Simulation summary

| Crystal | Symmetry | System | Functional | Result |
|---|---|---|---|---|
| GaAl₂P₂As | P3m1 | +0.75% biaxial strain in the (0001) plane | DFT-r2SCAN | strain normal to the (0001) plane -0.362 % |
| rock-salt GaTe | Fm-3m | -1% uniaxial strain along [111] | DFT-r2SCAN | density of states within about 0.2 eV of the Fermi level 0.391 states/eV per atom; mean Fermi velocity 11.49 10⁵ m/s; energy relative to the unstrained cell 0.372 meV/atom; uniaxial stress, positive in tension -0.559 GPa |
| ordered Sr₀.₇₅Ca₀.₂₅Cl₂ | Pm-3m | - | DFT-PBEsol | mean electron mass 0.56 electron masses |
| Zr₄TiMoN₆ | P3m1 | - | DFT-PBEsol | density of states within about 0.4 eV of the Fermi level 0.435 states/eV per atom; shear modulus (Hill average) 142.5 GPa; Young's modulus (Hill average) 366.2 GPa; elastic constant C11 446.3 GPa; elastic constant C12 184.7 GPa; elastic constant C13 215.3 GPa |
| Zr₃GeO₈ | I-42m | -2% biaxial strain in the (110) plane | DFT-PBEsol | lowest optical phonon at the zone centre (negative if imaginary) 125.1 cm⁻¹; mean electronic relative permittivity 5.261; long-wavelength refractive index (mean over directions) 2.294 |
| Sr₂PtCu₃ | R-3m | on the lattice of Sr2PtPd3 | WC | density of states within about 0.2 eV of the Fermi level 0.510 states/eV per atom |
| CaMgAgLa | F-43m | - | PET-OMat-S (machine-learned potential) | bulk modulus 35 GPa |
| LaYP₂ | P4/mmm | - | DFT-HSE06 | volume 25.3 Å³ per atom |
| NaCu₂AsTe₄ | I-42m | - | HSE03 | computed band gap 0.81 eV |
| ordered Zr₀.₂₅Ti₀.₇₅F₂ | R3m | - | rVV10 | elastic constant C33 46.81 GPa; elastic constant C44 11.25 GPa; highest zone-centre vibration of the computed cell 515.7 cm⁻¹; energy of mixing from TiF2 and ZrF2 in the R3m structure 11.50 meV/atom; Poisson's ratio (Hill average) 0.240 |
| Sr5Se4Te | I4/m | - | DFT-r2SCAN | energy of formation -2.30 eV per atom |
| ordered Rb₀.₅Cs₀.₅InSe₂ | P-6m2 | on the lattice of RbCsSc2Se4 | DFT-PBEsol | static permittivity 13.2 |